Computed values

| Compound | Space group | System | Functional | Result |
|---|---|---|---|---|
| Cs$_9$(CN)$_2$Cl$_7$ | Cm | - | r2SCAN | cell volume per atom 33 Å³/atom |
| In4SnSb2Se | I-42m | - | r²SCAN+rVV10 | volumetric mass density 5.56 g cm⁻³; energy relative to the most stable decomposition products 31 meV atom⁻¹; cohesive energy of the solid 3.03 eV per atom; density of states at the Fermi level 0.00 per eV per atom |
| K3Ni4Ta3O17 | P3m1 | - | r2SCAN | shear modulus μ 115 GPa; E-modulus 286 GPa |
| Th$_3$OsIrGa$_2$ | Imm2 | - | r2SCAN | total magnetic moment per atom 0.0 μB per atom |
| BaTiHO2 | P63/mmc | - | r2SCAN | volumetric mass density 5.41 g cm⁻³; energy relative to the most stable decomposition products -4 meV atom⁻¹; cohesive energy of the solid 5.42 eV per atom; density of states at the Fermi level 0.19 per eV per atom |
| Y$_2$VTe$_5$ | P$\bar{1}$ | - | r²SCAN+rVV10 | volumetric mass density 5.98 g cm⁻³; energy relative to the most stable decomposition products 117 meV atom⁻¹; cohesive energy of the solid 4.41 eV per atom; density of states at the Fermi level 0.23 per eV per atom |
| NbVO5 | Pnma | - | HSE06 | computed energy gap 3.9 eV |
| Li2Zn6MnFeO8(CO3)2 | P1 | - | r²SCAN+U | cell volume per atom 11 Å³/atom |
| ScW$_2$N$_5$ | R32 | - | r2SCAN | volumetric mass density 6.19 g cm⁻³; energy relative to the most stable decomposition products 254 meV atom⁻¹; cohesive energy of the solid 6.13 eV per atom |
| In$_2$WSe$_4$ | Pnma | NM calculation | r²SCAN+rVV10 | computed direct band gap 1.56 eV |
| YMg$_3$AsP$_2$ | C2/m | - | r²SCAN+rVV10 | total magnetic moment per atom 0.0 μB per atom |
| BiMnRhSe4 | Imma | - | r²SCAN+rVV10 | maximum local magnetic moment 4.14 Bohr magnetons; volume magnetization μ$_{0M}$ 0.00 T; magnitude of the spin polarization at the Fermi level 0.00 %; ferromagnetic stabilization energy relative to the lowest competing magnetic order -44 meV per magnetic atom |
| ordered Ga$_{0.5}$Al$_{1.5}$O$_3$ | P$\bar{1}$ | - | r2SCAN | total magnetic moment per atom 0.0 μB per atom |
| CaLa3Mn2TiNbO12 | P21 | - | r²SCAN+U | shear modulus μ 69 GPa; E-modulus 179 GPa |
| CaCuNiTe$_3$ | P3 | - | r2SCAN | volumetric mass density 5.87 g cm⁻³; energy relative to the most stable decomposition products 87 meV atom⁻¹; cohesive energy of the solid 3.57 eV per atom; density of states at the Fermi level 0.42 per eV per atom |
| Mn4PdPt3 | I4/mmm | species: F2, start: crystal | BEEF-vdW | energy release (−ΔE) on reactive uptake of F$_2$ 7.25 eV per molecule; first-step F$_2$ uptake by mass 1.7 % |